Calculated properties

Task: estimate the r²SCAN result for monoclinic Zr2RhGe2(001) surface (C2/m).
Answer: surface energy 1.72 J/m²